First-principles data

When the reaction O-SiHMe2* + O3 → O-SiHMe(OOOMe)* (oxidant's insertion; following O-H* + SiH2Me2 → O-SiHMe2* + H2; the grafted Si is bonded to one O of the surface) on α-cristobalite SiO2(101) surface with a single-silanol density of 4.9 nm⁻² (A = 1.63 nm² per surface cell) is calculated with transition-state theory on rev-vdW-DF2//r²SCAN+rVV10 (remark: not checked against measurements; a lower path may exist; a spin crossing wasn't calculated; one determinant describes ozone poorly; other bonds change too), the log10(rate/s⁻¹) per free site from the gas at 1 Torr, 100 °C is -6.3, the log10(rate/s⁻¹) per free site from the gas at 1 Torr, 200 °C is -4.6, the log10(rate/s⁻¹) per free site from the gas at 1 Torr, 300 °C is -3.4, the log10(rate/s⁻¹) per free site from the gas at 1 Torr, 400 °C is -2.5, the log10 k_ads→TS (k in s⁻¹) at 100 °C is 0.2 and the log10 k_ads→TS (k in s⁻¹) at 200 °C is 2.6.
When the conversion of HF and Si(SiH3)3(NHSiH3) to SiF(SiH3)3 and SiH3(NH2) in an aqueous medium (1 M undissociated species in pure water, implicit solvent only) is calculated with r²SCAN-D4/SMD//B3LYP-D4 (remark: checked against only a few measurements; the continuum hydrates HF too weakly), the Gibbs free energy of reaction at 25 °C is -61.4 kJ/mol.